{"compound": "indium aluminum nitride InAlN2", "space_group": "P-6m2, hexagonal", "method": "HSE06@PBE", "computed bandgap energy [eV]": 1.64, "experiment": "Al0.5In0.5N (alloy, wurtzite, P63mc): optical gap 2.56 eV (film, sputtered on sapphire, degenerate n-type 10^20-10^21 cm-3, Burstein-Moss shifted)"}